Simulation summary

Task: estimate the r2SCAN result for HfRhGe (hafnium rhodium germanide) in P-62m, no. 189 (+2% uniaxial strain along [0001]).
Answer: ⟨ε<sub>⊥</sub>⟩ -0.712 %

Task: estimate the PBE result for Cu<sub>2</sub>TlInSe<sub>4</sub> (copper thallium indium selenide) in I-4, no. 82 (+2.4% uniaxial strain along [001]).
Answer: ⟨ε<sub>⊥</sub>⟩ -0.919 %

Task: estimate the PBEsol result for ordered Mg<sub>0.5</sub>Zn<sub>0.5</sub>Se in R3m, no. 160 (+1% uniaxial strain along [11-20]).
Answer: ⟨ε<sub>⊥</sub>⟩ -0.323 %

Task: estimate the rVV10 result for titanium disulfide in P6<sub>3</sub>/mmc, no. 194 (-1.5% uniaxial strain along [0001]).
Answer: ⟨ε<sub>⊥</sub>⟩ 0.141 %

Q: What does PBEsol give for GaAlO3 in R3c (+1.6% uniaxial strain along [0001])?
A: The ⟨ε<sub>⊥</sub>⟩ is -0.321 %.

Q: What does PBEsol give for ordered Sn<sub>0.5</sub>Si<sub>0.5</sub>C in P6<sub>3</sub>mc, no. 186 (+1.5% uniaxial strain along [11-20])?
A: The ⟨ε<sub>⊥</sub>⟩ is -0.291 %.

Q: What does PBE+D3(BJ) give for W<sub>3</sub>MoS<sub>2</sub>Se<sub>6</sub> in P3m1, no. 156 (+2.4% uniaxial strain along [11-20])?
A: The ⟨ε<sub>⊥</sub>⟩ is -0.417 %.

Task: estimate the PBE result for ordered Hf<sub>0.5</sub>Zr<sub>0.5</sub>O<sub>2</sub> in P-4m2, no. 115 (+3% uniaxial strain along [110]).
Answer: ⟨ε<sub>⊥</sub>⟩ -0.520 %

Q: What does PBE+D3(BJ) give for 3R-tungsten disulfide (+1% uniaxial strain along [0001])?
A: The ⟨ε<sub>⊥</sub>⟩ is -0.045 %.

Q: What does PBEsol give for Rb<sub>2</sub>ScAgCl<sub>6</sub> (rubidium scandium silver chloride) in P4/mmm, no. 123 (+2% uniaxial strain along [110])?
A: The ⟨ε<sub>⊥</sub>⟩ is -0.416 %.

Q: What does PBEsol give for Ru<sub>2</sub>Ni<sub>2</sub>CuAl<sub>5</sub> intermetallic in P2/m, no. 10 (+1.2% uniaxial strain along [001]) (remark: doubtful)?
A: The ⟨ε<sub>⊥</sub>⟩ is -0.330 %.

Task: estimate the r2SCAN result for MoRu<sub>3</sub> intermetallic in P3m1, no. 156 (+2% uniaxial strain along [0001]).
Answer: ⟨ε<sub>⊥</sub>⟩ -0.436 %

Task: estimate the PBEsol result for La2RuAlO6 in R-3 (-0.5% uniaxial strain along [0001]).
Answer: ⟨ε<sub>⊥</sub>⟩ 0.165 %

Task: estimate the PBE result for Ba<sub>2</sub>MnReSb<sub>4</sub> (barium manganese rhenium antimonide) in I-4m2, no. 119 (+1.5% uniaxial strain along [110]).
Answer: ⟨ε<sub>⊥</sub>⟩ -0.359 %

Task: estimate the PBE result for MgSnAs<sub>2</sub> (magnesium tin arsenide) in R3m, no. 160 (-3% uniaxial strain along [0001]).
Answer: ⟨ε<sub>⊥</sub>⟩ 0.621 %

Q: What does PBEsol give for ordered Na<sub>0.6</sub>Li<sub>0.4</sub>F in R-3m, no. 166 (+3% uniaxial strain along [0001])?
A: The ⟨ε<sub>⊥</sub>⟩ is -0.683 %.

Q: What does PBEsol give for Mg<sub>6</sub>ZnS<sub>7</sub> (magnesium zinc sulfide) in R-3m, no. 166 (-2% uniaxial strain along [0001])?
A: The ⟨ε<sub>⊥</sub>⟩ is 0.475 %.

Q: What does PBEsol give for ordered Mg<sub>0.5</sub>Cd<sub>0.5</sub>S in P3m1, no. 156 (-1% uniaxial strain along [11-20])?
A: The ⟨ε<sub>⊥</sub>⟩ is 0.360 %.

Task: estimate the PBEsol result for ordered Cd<sub>0.5</sub>Zn<sub>0.5</sub>S in P3m1, no. 156 (-1% uniaxial strain along [0001]).
Answer: ⟨ε<sub>⊥</sub>⟩ 0.322 %

Task: estimate the PBEsol result for tetragonal WSi2 in I4/mmm (+1% uniaxial strain along [001]).
Answer: ⟨ε<sub>⊥</sub>⟩ -0.176 %

Q: What does r2SCAN give for LaScB<sub>2</sub>O<sub>6</sub> in R-3, no. 148 (-0.75% uniaxial strain along [11-20])?
A: The ⟨ε<sub>⊥</sub>⟩ is 0.299 %.

Task: estimate the PBEsol result for Ru<sub>2</sub>RhPt intermetallic in P3m1, no. 156 (-3.6% uniaxial strain along [1-100]).
Answer: ⟨ε<sub>⊥</sub>⟩ 1.065 %

Task: estimate the LDA result for Pb2TiMnO6 in P4/mmm (-1.6% uniaxial strain along [110]).
Answer: ⟨ε<sub>⊥</sub>⟩ 0.458 %

Q: What does PBEsol give for CaTi<sub>4</sub>P<sub>6</sub>O<sub>24</sub> in R-3, no. 148 (+1.5% uniaxial strain along [0001])?
A: The ⟨ε<sub>⊥</sub>⟩ is -0.711 %.